r2SCAN meta-GGA gives TiNbMo2O6 (R3) (at 5 GPa) a ΔV/V0 of -2.471 %. r2SCAN meta-GGA gives AlAuTeSe (P4mm, No. 99) (at a pressure of 2 GPa) a ΔV/V0 of -2.536 %.